Relaxed structures from a DFT study of a free-standing 0.22 nm thick (110) film of Ru2Al3 (I4/mmm); 1 atomic layer

They can include metastable forms, forms that only their symmetry keeps from distorting, and reference structures, such as a clean host or a free molecule. Many lattices were held, and may come from another functional.

A film (3 Al and 2 Ru atoms), relaxed in PBEsol:
5
Lattice="4.3502 0 0 2.1751 7.1392 0 0 0 15" pbc="T T F"
Ru 2.191 1.601 7.398
Al 2.193 4.3 7.434
Al 0.016 0.006 7.478
Al 4.368 2.849 7.524
Ru 4.369 5.552 7.495

A film (3 Al and 2 Ru atoms), relaxed in r2SCAN:
5
Lattice="4.3502 0 0 2.1751 7.1392 0 0 0 15" pbc="T T F"
Al 0 0 7.5
Ru 2.175 1.555 7.5
Al 4.35 2.874 7.5
Al 2.175 4.265 7.5
Ru 4.35 5.584 7.5
